Q: What does r2SCAN+rVV10 give for Ag3CdIn4 (P1)?
A: The calculated bandgap is 0.00 eV.

Experimentally, InSb (zincblende, F-43m) has a band gap of 0.18 eV (298 K).
Task: estimate the DFT-HSE06 result for wurtzite InSb (P63mc).
Answer: calculated bandgap 0.37 eV

Q: What does r2SCAN+U give for Cd2Ni3TeO8 (P4332)?
A: The calculated bandgap is 1.18 eV.

Task: estimate the DFT-r2SCAN result for Pt5Al2O4 (R-3m).
Answer: calculated bandgap 0.00 eV

Q: What does r2SCANh give for NaMg5CdInO8 (Immm)?
A: The calculated bandgap is 4.28 eV.

Task: estimate the DFT-HSE06 result for AgBe2BTe4 (I-42m).
Answer: calculated bandgap 2.15 eV

Q: What does DD-r2SCANH give for CoBO3 (R-3c)?
A: The calculated bandgap is 3.20 eV.

Q: What does r2SCAN+rVV10 give for Nb3As2Te2 (P-3m1)?
A: The calculated bandgap is 0.00 eV.

Task: estimate the DFT-HSE06 result for CuAu3O6 (P1).
Answer: calculated bandgap 1.87 eV

Task: estimate the DFT-r2SCAN result for Al2Ti5N8H2 (P-3m1).
Answer: calculated bandgap 0.00 eV

Task: estimate the DFT-HSE06 result for SrCdInSbO6 (R3).
Answer: calculated bandgap 3.31 eV

Task: estimate the DFT-r2SCAN result for Pd3Pb2S2 (Pmmn).
Answer: calculated bandgap 0.00 eV

Q: What does r2SCAN+rVV10 give for CsAlBi4 (Pnma) (remark: without spin-orbit coupling)?
A: The calculated bandgap is 0.21 eV.

Task: estimate the DD-r2SCANH with spin-orbit coupling result for Cs5SnP3 (C2/m).
Answer: calculated bandgap 1.51 eV

Q: What does DD-r2SCANH with spin-orbit coupling give for K2ZnSiTe4 (I-42m)?
A: The calculated bandgap is 1.92 eV.

Task: estimate the DFT-HSE06 result for TlAgGeTe3 (Cc).
Answer: calculated bandgap 1.03 eV